First-principles data

Crystal; Case; Theory; Remark; Result
adsorption layer of NH2 on the (10-11) facet of hexagonal MoSi2 with silicon termination; 1.07 nm² cell; RPBE//rev-vdW-DF2; "not checked against measurements; the surface itself rearranges"; "average formation energy per adsorbed species at 7.5 per square nanometre, relative to NH3 and H2 in the gas phase -0.33 eV; average formation energy per adsorbed species at 9.4 per square nanometre, relative to NH3 and H2 in the gas phase -0.24 eV; average formation energy per adsorbed species at 11.2 per square nanometre, relative to NH3 and H2 in the gas phase -0.18 eV; average formation energy per adsorbed species at 12.2 per square nanometre, relative to NH3 and H2 in the gas phase -0.12 eV; average formation energy per adsorbed species at 13.1 per square nanometre, relative to NH3 and H2 in the gas phase 0.02 eV"
OH adlayer on the Si-terminated C54 TiSi2(111) surface; 1.36 nm² cell; r2SCAN+rVV10//rev-vdW-DF2; "not checked against measurements; the surface itself rearranges; lies above a mixture of thinner and denser layers in rev-vdW-DF2"; "average formation energy per adsorbed species at 2.2 per square nanometre, relative to H2O and H2 in the gas phase -1.07 eV; average formation energy per adsorbed species at 4.4 per square nanometre, relative to H2O and H2 in the gas phase -1.12 eV"